formula & symmetry & case & expt. & theory & remark & result \\
\hline
orthorhombic In2Ga2As3P & Fmm2, No. 42 & - & - & PET-OMat-S (machine-learned potential) & - & volume 25.8 Å³ per atom \\
monoclinic W2S3Se & C2/m, No. 12 & Bi-for-W substitution (BiW) (next to 4 S and 2 Se), 1 of 8 replaced & - & PBE+D3(BJ) & - & substitution energy 5.98 eV \\
15R-ZnS & R3m & (11-20) surface, 5.7 Å film & bulk ZnS (zincblende, F-43m): band gap = 3.8 eV (direct) & HSE06+D4 & - & computed band gap 3.77 eV \\
trigonal Ge2Si3C3Sn2 & P3m1, No. 156 & As-for-Sn substitution (AsSn) (3-fold site), 1 of 6 replaced & - & r²SCAN & - & density of states within about 0.4 eV of the Fermi level 0.157 states/eV per atom \\
trigonal KAgBr2(10-10) surface & P-3m1, No. 164 & d_slab = 7.3 Å & - & PW91 & - & computed band gap 2.52 eV \\
Cd & - & (111) film, about 13 Å thick, with Ge for the outermost Cd & - & GGA-PBEsol & doubtful & density of states within about 0.2 eV of the Fermi level 0.348 states/eV per atom \\
rock salt HfN & - & - & - & GGA-PBEsol & - & density of states within about 0.4 eV of the Fermi level 0.297 states/eV per atom \\
GeSi3 & Pm & Ga substituting for Si (site 2 of 9), 1 in 18 & - & LDA & doubtful: it includes the strain energy of another functional's geometry & substitution energy 0.58 eV \\